Simulation summary

Task: estimate the GFN1-xTB (tight binding) result for B2NP [Pmc21].
Answer: calculated band gap 2.6 eV

Q: What does DFT (r2SCAN) give for VNb2HfN4 [P3m1]?
A: The calculated band gap is 0.0 eV.

Task: estimate the SCAN result for ordered Sn0.375Si0.125Ge0.5 [Cm] (under 1.5 GPa pressure).
Answer: calculated band gap 0.0 eV

Task: estimate the sX-LDA result for SrPb2Bi [P4/mmm] (+1.6% biaxial strain in the (110) plane, other dimensions held).
Answer: calculated band gap 0.0 eV

Task: estimate the rVV10 result for Pt3GeSe4Te4 [Cm].
Answer: calculated band gap 0.0 eV

Task: estimate the HSE03 result for AlTaZrC [Cm].
Answer: calculated band gap 0.0 eV

Task: estimate the hybrid DFT (HSE06) result for Ge3TiO8 [Pmmm].
Answer: calculated band gap 3.0 eV

Q: What does hybrid DFT (HSE06) give for Cd5MgS2Te4 [P3m1]?
A: The calculated band gap is 1.1 eV.

Q: What does hybrid DFT (HSE06) give for Sn2CuPd3 [P4/mmm]?
A: The calculated band gap is 0.0 eV.

Task: estimate the hybrid DFT (HSE06) result for YSc4InN6 [P-3m1].
Answer: calculated band gap 1.3 eV

Q: What does MGGAC give for CaLaZn2As2 [P-3m1]?
A: The calculated band gap is 0.0 eV.

Task: estimate the hybrid DFT (HSE06) result for In3Co2Ti3 [P-62m] (using the Zr3Co2In3 cell parameters).
Answer: calculated band gap 0.0 eV